[r2SCAN] O8P2SrTi(20-1) surface (C2/c), terminated by half a layer of SrO2 over 2 O, from the bulk band edges: VBM depth below vacuum = 8.07 eV